Calculated properties

Compound	Space group	Case	Functional	Remark	Result
brownmillerite-type Sr2In2O5	-	-	HSE06, on the structure from r²SCAN	-	ε∞ (HSE06) 3.62
monoclinic MgZn2Se3	Cc	-	r²SCAN's bands fitted to HSE06's (with spin-orbit coupling)	-	HSE06+SOC band gap of the bands used 2.60 eV
scheelite ZrGeO4	-	-	r2SCAN	-	largest principal effective mass of holes 24.65 m0; splitting between the top two valence bands at the VBM 0.00 eV; minimum splitting between the top two valence bands near the VBM 0.00 eV; magnitude of the exchange splitting of the valence band edge 0.00 eV
monoclinic SbCl2F	P2_1/c	-	r2SCAN	-	elastic shear modulus 6 GPa; modulus of elasticity 14 GPa
tetragonal Y2O2Te	I4/mmm	-	r2SCAN	-	ΔEf -3.25 eV per atom
Ba2CrNbO6	P63/mmc	temperature: 300, mass of: Ba, mass: 300.0	Boltzmann equation in r²SCAN+U, with Ba's mass set to 300	-	r2SCAN+U BTE mode-averaged phonon linewidth normalized by frequency at 300 K with mass substitution on one element 1.57 %; relative coherence contribution to the lattice thermal conductivity at 300 K (BTE, r2SCAN+U, mass of one element modified) 10.99 %; four-phonon scattering fraction for heat-carrying phonons at 300 K (BTE, r2SCAN+U, one element's mass changed) 5.9 %; mean free path above which phonons carry half of the heat at 300 K (Boltzmann transport equation, r²SCAN+U, altered mass for one element) 91.9 nm
SrTi2O5	Pmmn	temperature: 300	HSE06	-	lattice contribution to the thermal conductivity at 300 K, maximum over all directions (Boltzmann transport, HSE06) 9.34 W/m·K; average lattice thermal conductivity without isotope scattering at 300 K from the Boltzmann transport equation using HSE06 6.29 W/m·K; relative contribution of four-phonon processes to the scattering of heat-carrying modes at 300 K, from the Boltzmann transport equation with HSE06 5.0 %; phonon mean free path at 50% cumulative lattice thermal conductivity at 300 K (BTE, HSE06) 18.0 nm; lattice contribution to the a-axis thermal conductivity at 300 K (HSE06 + BTE) 9.34 W/m·K; lattice thermal conductivity κb at 300 K from HSE06 BTE calculations 5.39 W/m·K
tetragonal AgAuF4	I4/mcm	(112) surface plane	r2SCAN	-	E_surf 0.31 J/m²
ScNi6Ge4	R-3m	-	r2SCAN	the magnetic order is undecided	highest magnetic moment on any atom 0.14 μ_B; Js 0.08 T; spin polarization ratio at the Fermi energy (absolute value) 6 %; magnetic energy difference ΔE = E_other − EFM (lowest-energy other order) 0.0 meV per magnetic atom
rhombohedral AgSbTe2	R-3m	-	r²SCAN+rVV10, from the Fermi surface	-	mean plasma frequency 2.79 eV
rhombohedral In6MoO12	R-3	-	DD-r²SCANH with spin-orbit coupling	-	lowest direct band-to-band transition energy minus band gap in DD-r2SCANH 0.07 eV
monoclinic La3HgO2	C2/m	-	r2SCAN	-	crystal density 6.51 g/cm3; ΔE vs. competing phases 42 meV per atom; crystal binding energy relative to isolated atoms 5.20 eV per atom; D(EF) 0.56 per eV per atom
Ba5Bi2O2	P4/mmm	(102) surface	r2SCAN	-	E_surf 0.48 J/m²
hexagonal Y3RuAl3Si2	P-62m	-	r2SCAN	-	ΔEf -0.81 eV per atom
rhombohedral Ge2Te3	R-3	temperature: 300	Boltzmann equation in r²SCAN+rVV10	relaxed again to a volume 8% larger than its try's	direction-averaged lattice contribution to the thermal conductivity at 300 K from Boltzmann transport theory at the r2SCAN level 0.52 W/m·K; mean phonon Γ/ω (r2SCAN+vdW, 300 K) 3.6 %; off-diagonal share of the lattice thermal conductivity at 300 K from r2SCAN Boltzmann transport 19.44 %
monoclinic RuIr2Te6	C2/m	-	r2SCAN	-	crystal density 9.61 g/cm3; ΔE vs. competing phases 16 meV per atom; crystal binding energy relative to isolated atoms 4.14 eV per atom; D(EF) 0.14 per eV per atom
VMoB2	Amm2	spin-orbit: if heavy	isotropic Eliashberg theory in r²SCAN	-	r2SCAN-based isotropic Migdal–Eliashberg critical temperature corrected for spin-orbit interaction where applicable 1.2 K
monoclinic Ba3Al10TiO20	C2/m	-	HSE06	-	theoretical smallest direct gap 5.23 eV
monoclinic Cu2CdSiTe2Se2	C2	-	r²SCAN+rVV10	-	crystal density 5.72 g/cm3; ΔE vs. competing phases 24 meV per atom; crystal binding energy relative to isolated atoms 3.42 eV per atom
orthorhombic LaGeH	Pnma	(211) surface plane	r2SCAN	-	E_vac − EF 3.32 eV
monoclinic Sr2VCl6	P2_1/c	-	r²SCAN+U	-	crystal density 3.19 g/cm3; ΔE vs. competing phases 2 meV per atom
rhombohedral Bi2S3	R-3m	-	HSE06+D3	-	highest Γ-point phonon frequency without LO–TO splitting (HSE06) 283 cm⁻¹; HSE06-calculated ratio of the strongest infrared line's strength to the summed strength of all lines 87 %; IR intensity of the strongest mode (HSE06) 3863 km/mol per formula unit; ΣI_IR/V (all modes, HSE06) 35.86 km/mol per Å³; strongest IR-active phonon frequency from the HSE06 hybrid functional 115 cm⁻¹
orthorhombic Ru3Rh5	Pmm2	-	linear response in r²SCAN	-	electron-phonon coupling strength from r²SCAN with any correction for spin-orbit interaction 0.50
hexagonal CeMgAg	P-62m	-	r2SCAN	-	ΔEf -0.20 eV per atom